First-principles data

Crystal, System, Theory, Remark, Result
polar orthorhombic (Pca21) HfO2 with Sc on 6.25% of the cation sites and V on 6.25% of the cation sites, "stress-free, one quasi-random Hf28Sc2V2O64 cell, uniform polarization reversal through the tetragonal structure", HSE06 on r2SCAN+rVV10 geometries, not checked against measurements; the tetragonal structure is distorted, energy barrier for polarization reversal 24.0 meV per formula unit
polar Pca2₁ ZrO2 with cation-site fractions of 3.12% Ge and 3.12% Ce, "zero stress, single Zr30GeCeO64 SQS cell, homogeneous polarization switching with polar and spacer layers interchanged", HSE06 on r2SCAN+rVV10 geometries, not checked against measurements, energy barrier for polarization reversal 22.9 meV per formula unit
polar orthorhombic (Pca21) Hf0.5Zr0.5O2 with Sr on 6.25% of the cation sites and compensating vacancies on 3.12% of the O sites, "(001) film at -2% biaxial strain, one quasi-random Hf15Zr15Sr2O62 cell, lowest unconstrained path found for polarization reversal in 32 formula units", HSE06 on r2SCAN+rVV10 geometries, not checked against measurements; the path passes a structure below both polar states, energy barrier for polarization reversal 14.9 meV per formula unit
wurtzite Zn0.67Mg0.33O alloyed with Ca at 8.33% of the cation sites, "σ = 0, Zn28Mg16Ca4O48 SQS (one configuration), homogeneous P reversal, wurtzite → h-BN-like → inverted wurtzite", PBEsol, not checked against measurements, "energy barrier for polarization reversal 46.7 meV per formula unit; reaction energy of polarization switching, E_final − E_initial, without dopant rearrangement 0.0 meV per formula unit; Ps = ΔP/2 along the c axis 77.9 μC/cm²"
wurtzite BeO with Zn on 4.17% of the cation sites, "stress-free, one quasi-random Be46Zn2O48 cell, uniform polarization reversal through the layered hexagonal structure", r2SCAN+rVV10, not checked against measurements, "energy barrier for polarization reversal 286.0 meV per formula unit; reaction energy of polarization switching, E_final − E_initial, without dopant rearrangement 0.0 meV per formula unit"
"calcium- and zirconium-codoped wurtzite AlN, with 16.7% and 16.7% of cation sites occupied, respectively", "(0001) film, equibiaxial strain -2%, one SQS realization (Al32Ca8Zr8N48), lowest unconstrained path found for polarization switching in 48 f.u.", LDA, not checked against measurements, energy barrier for polarization reversal 36.9 meV per formula unit
polar orthorhombic (Pca21) ZrO2 with uncompensated vacancies on 3.12% of the O sites, "(001) film at 0% biaxial strain, Zr32O62 cell, lowest unconstrained path found for polarization reversal in 32 formula units", LDA, not checked against measurements; a path that begins at a vacancy wasn't tried, energy barrier for polarization reversal 34.4 meV per formula unit
polar orthorhombic (Pca21) Hf0.5Zr0.5O2 with N on 3.12% of the anion sites and compensating vacancies on 1.56% of the O sites, "(111) film at -2% biaxial strain, one quasi-random Hf16Zr16O61N2 cell, lowest unconstrained path found for polarization reversal in 32 formula units", r2SCAN+rVV10, not checked against measurements, energy barrier for polarization reversal 34.1 meV per formula unit
Sn-doped polar orthorhombic Hf0.5Zr0.5O2 (Pca2₁) with Sn on 6.25% of cation sites, "0% biaxially strained (001) film, disorder represented by a single Hf15Zr15Sn2O64 SQS, concerted polarization flip via Pbcm as the oxygens pass between cations from one side of their plane to the other", r2SCAN+rVV10, not checked against measurements, "energy barrier for polarization reversal 149.9 meV per formula unit; reaction energy of polarization switching, E_final − E_initial, without dopant rearrangement 0.6 meV per formula unit; Ps = ΔP/2 along the c axis 69.0 μC/cm²"
"calcium- and hafnium-codoped wurtzite AlN, with 8.33% and 8.33% of cation sites occupied, respectively", "(0001) film, equibiaxial strain +3%, one SQS realization (Al40Ca4Hf4N48), lowest unconstrained path found for polarization switching in 48 f.u.", LDA, not checked against measurements, energy barrier for polarization reversal 58.6 meV per formula unit
Ce-doped polar orthorhombic ZrO2 (Pca2₁) with Ce on 6.25% of cation sites, "+1% biaxially strained (111) film, disorder represented by a single Zr30Ce2O64 SQS, concerted polarization flip via Pbcm as the oxygens pass between cations from one side of their plane to the other", LDA, not checked against measurements, "energy barrier for polarization reversal 143.7 meV per formula unit; reaction energy of polarization switching, E_final − E_initial, without dopant rearrangement -3.0 meV per formula unit; Ps = ΔP/2 along the c axis 69.8 μC/cm²"
Mg/Hf co-substituted wurtzite-type AlN with cation fractions x_Mg = 12.5% and x_Hf = 12.5% and the dopants segregated into completely filled [0001] columns, "stress-free Al36Mg6Hf6N48 supercell, coherent polarization reversal via the layered hexagonal structure", LDA, not checked against measurements, "energy barrier for polarization reversal 109.8 meV per formula unit; reaction energy of polarization switching, E_final − E_initial, without dopant rearrangement 4.5 meV per formula unit; Ps = ΔP/2 along the c axis 115.6 μC/cm²"
w-ZnO with 8.33% La and 4.17% compensating vacancies on the cation sublattice, "σ = 0, Zn42La4O48 SQS (one configuration), homogeneous P reversal, wurtzite → h-BN-like → inverted wurtzite", PBEsol, not checked against measurements, "energy barrier for polarization reversal 123.2 meV per formula unit; reaction energy of polarization switching, E_final − E_initial, without dopant rearrangement 15.9 meV per formula unit; Ps = ΔP/2 along the c axis 88.1 μC/cm²"
polar orthorhombic (Pca21) ZrO2 with Ce on 12.5% of the cation sites, "(001) film at +2% biaxial strain, one quasi-random Zr28Ce4O64 cell, lowest unconstrained path found for polarization reversal in 32 formula units", r2SCAN+rVV10, not checked against measurements; the path passes a structure below both polar states, energy barrier for polarization reversal 13.9 meV per formula unit
wurtzite AlN co-doped with Si on 8.33% of cation sites and C on 8.33% of anion sites, "σ = 0, Al44Si4C4N44 SQS (one configuration), homogeneous P reversal, wurtzite → h-BN-like → inverted wurtzite", HSE06 on r2SCAN+rVV10 geometries, not checked against measurements, energy barrier for polarization reversal 271.0 meV per formula unit
"polar orthorhombic (Pca21) HfO2 with La on 12.5% of the cation sites and compensating vacancies on 3.12% of the O sites, with the dopants clustered on neighbouring sites", "stress-free, Hf28La4O62 cell, lowest unconstrained path found for polarization reversal in 32 formula units", r2SCAN+rVV10, not checked against measurements; the polar phase is strongly distorted, energy barrier for polarization reversal 7.6 meV per formula unit
wurtzite ZnO alloyed with Be at 8.33% of the cation sites, "+3% biaxially strained (0001) film, disorder represented by a single Zn44Be4O48 SQS, concerted polarization flip through the flat-layered hexagonal structure", LDA, not checked against measurements, "energy barrier for polarization reversal 142.7 meV per formula unit; reaction energy of polarization switching, E_final − E_initial, without dopant rearrangement 0.1 meV per formula unit; Ps = ΔP/2 along the c axis 77.8 μC/cm²"
polar orthorhombic (Pca21) Hf0.5Zr0.5O2 with Be on 3.12% of the cation sites and compensating vacancies on 1.56% of the O sites, "(111) film, equibiaxial strain -2%, one SQS realization (Zr16Hf15BeO63), lowest unconstrained path found for polarization switching in 32 f.u.", PBEsol, not checked against measurements, energy barrier for polarization reversal 20.4 meV per formula unit
Ce-doped polar orthorhombic HfO2 (Pca2₁) with Ce on 12.5% of cation sites, "(111) epitaxial film, biaxial strain of -2%, alloy modelled by one Hf28Ce4O64 SQS, spatially uniform switching where the spacer layers turn polar and the polar layers turn into spacers", r²SCAN, not checked against measurements, "energy barrier for polarization reversal 39.2 meV per formula unit; reaction energy of polarization switching, E_final − E_initial, without dopant rearrangement 7.3 meV per formula unit; Ps = ΔP/2 along the c axis 48.9 μC/cm²"
polar orthorhombic (Pca21) ZrO2 with N on 3.12% of the anion sites and Cl on 3.12% of the anion sites, "stress-free, Zr32O60N2Cl2 cell, uniform polarization reversal with the polar and spacer layers swapping roles", r2SCAN+rVV10, not checked against measurements, "energy barrier for polarization reversal 73.9 meV per formula unit; reaction energy of polarization switching, E_final − E_initial, without dopant rearrangement 71.4 meV per formula unit; Ps = ΔP/2 along the c axis 41.0 μC/cm²"
polar Pca2₁ Hf0.5Zr0.5O2 with cation-site fractions of 6.25% Ge and 6.25% Ce, "zero pressure, single Hf14Zr14Ge2Ce2O64 SQS realization, lowest switching path found with all atoms free to move independently, 32 f.u.", HSE06 on r2SCAN+rVV10 geometries, not checked against measurements; the path passes a structure below both polar states; its saddle is one of uniform reversal, energy barrier for polarization reversal 4.8 meV per formula unit
"orthorhombic (oIII, Pca2_1) ZrO2 with 1.56% of its oxygen sites left vacant without charge compensation", "(111) film strained -2% biaxially, Zr32O63 model cell, O migrating across the cation planes during uniform switching via Pbcm", PBEsol, not checked against measurements, "energy barrier for polarization reversal 107.8 meV per formula unit; reaction energy of polarization switching, E_final − E_initial, without dopant rearrangement 0.2 meV per formula unit; Ps = ΔP/2 along the c axis 62.9 μC/cm²"
polar orthorhombic Pca21 phase of Hf0.5Zr0.5O2 with sulfur on 1.56% of the anion sites, "zero pressure, single Hf16Zr16O63S SQS realization, lowest switching path found with all atoms free to move independently, 32 f.u.", LDA, not checked against measurements, energy barrier for polarization reversal 44.5 meV per formula unit
"Pca2₁ ZrO2:N (3.12% anion-site substitution, 1.56% of O sites vacant for charge compensation)", "(001) film, 0% biaxial strain, Zr32O61N2 supercell, uniform switching with polar and spacer layers exchanging roles", PBEsol, not checked against measurements, "energy barrier for polarization reversal 49.6 meV per formula unit; reaction energy of polarization switching, E_final − E_initial, without dopant rearrangement 34.2 meV per formula unit; Ps = ΔP/2 along the c axis 51.2 μC/cm²"
polar orthorhombic (Pca21) HfO2 with La on 6.25% of the cation sites and compensating vacancies on 1.56% of the O sites, "(001) film, equibiaxial strain -3%, one SQS realization (Hf30La2O63), lowest unconstrained path found for polarization switching in 32 f.u.", HSE06 on r2SCAN+rVV10 geometries, not checked against measurements; the path passes a structure below both polar states, energy barrier for polarization reversal 29.8 meV per formula unit
"Pca2_1 ZrO2:(La,Sc) with 3.12% La and 3.12% Sc on the cation sublattice and 1.56% charge-compensating V_O on the O sublattice", "zero stress, single Zr30LaScO63 SQS cell, homogeneous polarization switching with polar and spacer layers interchanged", PBEsol, not checked against measurements, "energy barrier for polarization reversal 37.6 meV per formula unit; reaction energy of polarization switching, E_final − E_initial, without dopant rearrangement 16.6 meV per formula unit; Ps = ΔP/2 along the c axis 48.6 μC/cm²"
polar Pca2₁ HfO2 with cation-site fractions of 6.25% Al and 6.25% V, "σ = 0, Hf28Al2V2O64 SQS (one configuration), homogeneous P reversal through Pbcm, O anions traversing the metal planes", r²SCAN, not checked against measurements, "energy barrier for polarization reversal 155.5 meV per formula unit; reaction energy of polarization switching, E_final − E_initial, without dopant rearrangement -10.2 meV per formula unit; Ps = ΔP/2 along the c axis 93.3 μC/cm²"
"beryllium- and silicon-codoped wurtzite GaN, with 12.5% and 12.5% of cation sites occupied, respectively", "zero pressure, single Ga36Be6Si6N48 SQS realization, lowest switching path found with all atoms free to move independently, 48 f.u.", r2SCAN+rVV10, not checked against measurements, energy barrier for polarization reversal 97.7 meV per formula unit
polar orthorhombic (Pca21) Hf0.5Zr0.5O2 with Sr on 3.12% of the cation sites and compensating vacancies on 1.56% of the O sites, "Zr16Hf15SrO63 SQS (one configuration), (001) film strained biaxially by -3%, collective polarization reversal, o-t-o path", r²SCAN, not checked against measurements, "energy barrier for polarization reversal 59.0 meV per formula unit; reaction energy of polarization switching, E_final − E_initial, without dopant rearrangement 37.8 meV per formula unit; Ps = ΔP/2 along the c axis 55.0 μC/cm²"
"strontium- and germanium-codoped wurtzite GaN, with 4.17% and 4.17% of cation sites occupied, respectively", "zero pressure, single Ga44Sr2Ge2N48 SQS realization, lowest switching path found with all atoms free to move independently, 48 f.u.", r²SCAN, not checked against measurements, energy barrier for polarization reversal 102.9 meV per formula unit
polar orthorhombic (Pca21) ZrO2 with La on 6.25% of the cation sites and compensating vacancies on 1.56% of the O sites, "+1% biaxially strained (001) film, disorder represented by a single Zr30La2O63 SQS, concerted polarization flip via Pbcm as the oxygens pass between cations from one side of their plane to the other", PBEsol, not checked against measurements, "energy barrier for polarization reversal 132.2 meV per formula unit; reaction energy of polarization switching, E_final − E_initial, without dopant rearrangement 4.9 meV per formula unit; Ps = ΔP/2 along the c axis 67.0 μC/cm²"
wurtzite ZnO with Cd on 8.33% of the cation sites, "(0001) film at -2% biaxial strain, one quasi-random Zn44Cd4O48 cell, lowest unconstrained path found for polarization reversal in 48 formula units", PBEsol, not checked against measurements, energy barrier for polarization reversal 63.3 meV per formula unit